First-principles data

| crystal | space group | system | theory | remark | result |
|---|---|---|---|---|---|
| Ni7Cd | Fm-3m, no. 225 | - | PBEsol+SOC | - | density of states within about 0.2 eV of the Fermi level 1.354 states/eV per atom; largest spin moment on one atom 0.489 μB; largest orbital moment on one atom, in size 0.044 μB |
| Hf2Nb2B3 | C2/m | +2% biaxial strain in the (001) plane | optB88-vdW | - | density of states within about 0.2 eV of the Fermi level 0.483 states/eV per atom |
| Ta5Mo | Cmmm, no. 65 | - | r2SCAN-L | - | density of states within about 0.2 eV of the Fermi level 1.132 states/eV per atom |
| TaW2N3 | R32, no. 155 | at the lattice parameters of TaV2N3 | DFT (PBEsol) | - | density of states within about 0.2 eV of the Fermi level 0.385 states/eV per atom; shear modulus (Hill average) 279.3 GPa; Young's modulus (Hill average) 727.1 GPa; elastic constant C11 930.6 GPa; elastic constant C12 358.0 GPa; elastic constant C13 459.2 GPa |
| In2S2Te | R3m, no. 160 | - | optPBE-vdW | - | density of states within about 0.2 eV of the Fermi level 0.287 states/eV per atom |
| Mo2IrAg2Pt3 | Pmm2, no. 25 | ε_[001] = -1%, uniaxial | DFT (PBEsol) | - | density of states within about 0.2 eV of the Fermi level 0.916 states/eV per atom; energy relative to the unstrained cell 1.194 meV/atom; uniaxial stress, positive in tension -2.630 GPa |
| ZrHf4Co | P4/mmm, no. 123 | ε_[001] = -2.4%, uniaxial | SCAN+rVV10 | - | density of states within about 0.2 eV of the Fermi level 1.064 states/eV per atom |
| NiRhPdGa | F-43m, no. 216 | - | PBEsol+SOC | - | density of states within about 0.2 eV of the Fermi level 1.144 states/eV per atom; largest spin moment on one atom 0.525 μB; largest orbital moment on one atom, in size 0.072 μB |
| Pt2Ag | I4/mmm | - | DFT-LDA | - | density of states within about 0.2 eV of the Fermi level 1.172 states/eV per atom; mean Fermi velocity 3.386 10⁵ m/s |
| V2MoGe2 | P4/mbm, no. 127 | biaxial ε∥ = -1%, (110) plane | DFT (r2SCAN) | - | density of states within about 0.2 eV of the Fermi level 0.800 states/eV per atom; energy relative to the unstrained cell 2.968 meV/atom; mean in-plane stress, positive in tension -3.274 GPa |
| PdNiPtSi2 | Pmc21, no. 26 | biaxial ε∥ = +1.2%, (100) plane | rev-vdW-DF2 | - | density of states within about 0.2 eV of the Fermi level 0.168 states/eV per atom |
| ScRh4Ga3 | R-3m | - | HISS | - | density of states within about 0.2 eV of the Fermi level 0.181 states/eV per atom |
| Ta5Nb2 | I4/mmm | -1.5% biaxial strain in the (001) plane | DFT (r2SCAN) | doubtful: the k-mesh, or the interpolation on it, may be too coarse | density of states within about 0.2 eV of the Fermi level 1.315 states/eV per atom |
| VW2Si6 | Immm, no. 71 | under 16 GPa | DFT-LDA | - | density of states within about 0.2 eV of the Fermi level 0.286 states/eV per atom |
| Pd5Al | P4/mmm, no. 123 | - | HISS | - | density of states within about 0.2 eV of the Fermi level 0.562 states/eV per atom |
| L12 Pt3Sn | - | +2% uniaxial deformation along [111], cell otherwise fixed | AM05 | - | density of states within about 0.2 eV of the Fermi level 0.311 states/eV per atom; mean Fermi velocity 3.004 10⁵ m/s; energy relative to the unstrained cell 6.144 meV/atom; uniaxial stress, positive in tension 6.240 GPa |